Computed values

At the PET-OMat-S (machine-learned potential) level, Cu₂HgSiS₄ (space group Pc, no. 7) shows a volume of 19.7 A^3/atom.
According to GGA-PBEsol, Y₆Pd₂LiZn₃ (space group I4mm, no. 107) has a volume of 21.7 A^3/atom.
At the HSE06 hybrid DFT level, In2Ga5P3As4 (space group R3m) shows a volume of 23.3 A^3/atom.
At the SevenNet-0+D3(BJ) (machine-learned potential) level, Hf₂S₄Br₃Cl (space group P1, no. 1) shows a volume of 24.3 A^3/atom.
At the GGA-PBEsol level, Sc2InAlN4 (space group R3m) (+0.75% biaxial strain in the (0001) plane) shows a volume of 10.9 A^3/atom.
According to WC, WRuNi2 (space group I-4m2) has a volume of 12.5 A^3/atom.
According to GGA-PBEsol, LiTaOsGe (space group F-43m) has a volume of 14.1 A^3/atom.
According to GGA-PBEsol, In3GaN3Sb (space group R3m) has a volume of 18.2 A^3/atom.
At the GGA-PBEsol level, AgCuCdSiTe4 (space group I-4) (+1% biaxial strain in the (110) plane) shows a volume of 29.1 A^3/atom.
At the HSE12s level, NaBiSe₂ (space group R-3m, no. 166) shows a volume of 26.9 A^3/atom.
According to GGA-PBEsol, Ga₂Al₂N₃P (space group Cmm2, no. 35) has a volume of 13.0 A^3/atom.
According to r2SCAN meta-GGA, BaGa (space group R-3m) (+3% uniaxial strain along [11-20]) has a volume of 40.3 A^3/atom.